First-principles data

Compound, Space group, Functional, Volume [Å3/atom]
Cs6K3MnSb4, "P63/mmc, No. 194", GGA-PBE, 45.2